Task: estimate the HSE06 result for interstitial Mo in zinc-blende AlP in F-43m.
Answer: distance between Mo and its nearest neighbor Al in the +2 charge state 2.53 angstrom, distance between Mo and its nearest neighbor Al in the +1 charge state 2.50 angstrom and distance between Mo and its nearest neighbor Al in the 0 charge state 2.48 angstrom